{"formula": "Gd₃Sc₃Pd₂Pt", "sg": "P6̄2m, No. 189", "xc": "DFT (r2SCAN)", "magnetic moment per atom [μB per atom]": 2.68}
{"formula": "ScZrCu4Sn2", "sg": "P-6m2", "xc": "DFT-PBE", "magnetic moment per atom [μB per atom]": 0.00}
{"formula": "CrGeTe₂", "sg": "P4/mmm, No. 123", "xc": "hybrid DFT (HSE06)", "magnetic moment per atom [μB per atom]": 1.01}
{"formula": "Zr₄Te₃", "sg": "C2/m, No. 12", "xc": "r2SCAN+rVV10", "magnetic moment per atom [μB per atom]": 0.00}